The point defect Y_Ta in tantalum mononitride in P-6m2 was studied in optB86b-vdW on r2SCAN geometries (remark: not checked against measurements), where its solution energy of Y relative to bulk Y and bulk Ta equals 1.42 eV.
The point defect F_i in N3Ta4 in I4/mmm (energetically most favorable site, F supplied by HF precursor, H2 given off) was studied in RPBE on rescaled r2SCAN geometries (remark: not checked against measurements), where its solution energy E_sol excluding zero-point energy equals 3.22 eV and its impurity solution energy after r2SCAN zero-point correction equals 3.17 eV.
The point defect Os_Mo in molybdenum mononitride in Pnma was studied in PBEsol on r2SCAN geometries (remark: not checked against measurements; the perfect host can distort, which makes this less sure), where its solution energy of Os relative to bulk Os and bulk Mo equals 2.63 eV.
One CO2 molecule in amorphous GeS2 (at one cell's lowest site, centred 1.25 Å from the nearest atom of the undisturbed glass, closest contact O to S 3.12 Å) was studied in r2SCAN+rVV10 (remark: not checked against measurements; a learned potential made the glass; a structure isn't fully relaxed), where its energy of solution from the gas phase (negative if energetically favourable) equals -0.34 eV and its zero-point correction to the dissolution energy equals 0.02 eV.